Calculated properties

compound	symmetry	system	method	remark	result	expt.
CuAgGa2Br8	C2	at 1.5 GPa	PBEsol	without LO-TO splitting	highest optical phonon frequency at Γ 276 1/cm	-
BaCdH2O2F2	Pm	-	r2SCAN+D3(BJ)-ATM	-	ε(0) 10	-
bixbyite In2O3	Ia-3	+2.4% biaxial strain in the (001) plane	HSE06	-	calculated direct band gap 2.423 eV	unstrained In2O3 (bixbyite, Ia-3): band gap 2.9 eV (direct)
Rb3Na2I5	Immm	-	HSE06	-	calculated band gap 4.4 eV	-